Computed values

hydroxylated wurtzite ZnO(0001), with 5.6 bridging OH per nm², after adsorbing 5.5 HCl per nm², 1.08 nm² cell | HSE06//r2SCAN+rVV10 (remark: a rebuilt layer, which a real surface needn't reach; the polar slab has an unscreened field) | change in the vacuum level from the unmodified surface, with potentials aligned deep in the slab: 3.08 eV
a rearranged form of amorphous Si3N4 with F and NH, after replacing 5.2 N per nm² by 3 F each, 1.16 nm² cell | RPBE//r2SCAN+rVV10 (remark: a rebuilt layer, which a real surface needn't reach; one patch of a glass that a learned potential made) | change in the vacuum level from the unmodified surface, with potentials aligned deep in the slab: 1.28 eV
initially bare amorphous Al2O3, after replacing 0.9 O per nm² by 2 F each, 1.11 nm² cell | HSE06//r2SCAN+rVV10 (remark: a rebuilt layer, which a real surface needn't reach; one patch of a glass that a learned potential made; the slab may be too thin) | change in the vacuum level from the unmodified surface, with potentials aligned deep in the slab: -0.07 eV
O adsorbed on clean Ge(100)-p(2×2) with tilted dimers, 0.8 atoms/nm², in-plane supercell area: 1.28 nm2 | rev-vdW-DF2//r2SCAN+rVV10 (remark: a rebuilt layer, which a real surface needn't reach; r2SCAN+rVV10 missed its lab check on level shifts) | change in the vacuum level from the unmodified surface, with potentials aligned deep in the slab: 0.05 eV
initially clean rutile TiO2(110) with 2.6 adsorbed HF molecules per nm², in-plane supercell area: 1.15 nm2 | r2SCAN+rVV10 (remark: a rebuilt layer, which a real surface needn't reach; sensitive to the slab's thickness) | change in the vacuum level from the unmodified surface, with potentials aligned deep in the slab: 0.08 eV
restructured surface of fluorine-containing amorphous HfO2 following uptake of 6.7 HF per nm², in-plane supercell area: 1.20 nm2 | r2SCAN+rVV10 (remark: a rebuilt layer, which a real surface needn't reach; one patch of a glass that a learned potential made) | change in the vacuum level from the unmodified surface, with potentials aligned deep in the slab: -0.57 eV
a rearranged form of bare β-Ga2O3(010), after adsorbing 2.9 HCl per nm², 1.37 nm² cell | HSE06//r2SCAN+rVV10 | change in the vacuum level from the unmodified surface, with potentials aligned deep in the slab: 0.00 eV
Si(110) with one H on every top Si atom after H→F exchange of 4.8 per nm², in-plane supercell area: 1.25 nm2 | RPBE//r2SCAN+rVV10 (remark: r2SCAN+rVV10 missed its lab check on level shifts) | change in the vacuum level from the unmodified surface, with potentials aligned deep in the slab: 0.80 eV
α-quartz SiO2(0001) with 9.7 geminal silanols per nm², after replacing 0.7 OH per nm² by F, 1.44 nm² cell | rev-vdW-DF2//r2SCAN+rVV10 | change in the vacuum level from the unmodified surface, with potentials aligned deep in the slab: 0.01 eV
pristine monoclinic ZrO2(-111) slab after adding 0.8 HF per nm² as adsorbate, in-plane supercell area: 1.33 nm2 | HSE06//r2SCAN+rVV10 | change in the vacuum level from the unmodified surface, with potentials aligned deep in the slab: -0.09 eV
initially clean α-MoO3(010) surface with 3.1 O atoms per nm² each replaced by 2 F, in-plane supercell area: 1.29 nm2 | r2SCAN+rVV10 (remark: a rebuilt layer, which a real surface needn't reach; the slab may be too thin) | change in the vacuum level from the unmodified surface, with potentials aligned deep in the slab: -0.36 eV
InGaZnO4 (amorphous, OH-terminated, rearranged) with Cl substituted for OH at an areal density of 6.9 nm⁻², in-plane supercell area: 1.16 nm2 | HSE06//r2SCAN+rVV10 (remark: a rebuilt layer, which a real surface needn't reach; one patch of a glass that a learned potential made) | change in the vacuum level from the unmodified surface, with potentials aligned deep in the slab: 1.64 eV
initially bare bixbyite In2O3(111), after replacing 6.8 O per nm² by 2 F each, 1.78 nm² cell | RPBE//r2SCAN+rVV10 (remark: a rebuilt layer, which a real surface needn't reach) | change in the vacuum level from the unmodified surface, with potentials aligned deep in the slab: 0.85 eV
MgO(100) (initially clean) + 8.5 HCl(ads) per nm², in-plane supercell area: 1.41 nm2 | RPBE//r2SCAN+rVV10 (remark: a rebuilt layer, which a real surface needn't reach) | change in the vacuum level from the unmodified surface, with potentials aligned deep in the slab: 2.19 eV
AlN(10-10) from a bare start, with 2.2 N per nm² substituted, each by 3 F, in-plane supercell area: 0.93 nm2 | HSE06//r2SCAN+rVV10 | change in the vacuum level from the unmodified surface, with potentials aligned deep in the slab: 2.56 eV
4H-SiC(0001) slab with each top Si singly terminated by OH, after one-for-one replacement of OH with Cl to a coverage of 3.1 Cl/nm², in-plane supercell area: 0.98 nm2 | r2SCAN+rVV10 (remark: on the hexagonally stacked one of this polytype's two terraces; the starting surface has a lower form; this method missed its lab check on level shifts) | change in the vacuum level from the unmodified surface, with potentials aligned deep in the slab: 0.40 eV
GaN(0001) after 3.8 HF per nm² adsorb on a surface having three Ga–OH and one Ga–H2O per four top-layer Ga atoms, in-plane supercell area: 1.05 nm2 | rev-vdW-DF2//r2SCAN+rVV10 (remark: a rebuilt layer, which a real surface needn't reach; the polar slab has an unscreened field; the starting surface has a lower form) | change in the vacuum level from the unmodified surface, with potentials aligned deep in the slab: 0.67 eV
initially bare Si0.5Ge0.5(100), with buckled dimers (p(2×2)), after adsorbing 13.1 F per nm², 1.23 nm² cell | HSE06//r2SCAN+rVV10 (remark: a rebuilt layer, which a real surface needn't reach; one random arrangement of the alloy; r2SCAN+rVV10 missed its lab check on level shifts) | change in the vacuum level from the unmodified surface, with potentials aligned deep in the slab: 1.38 eV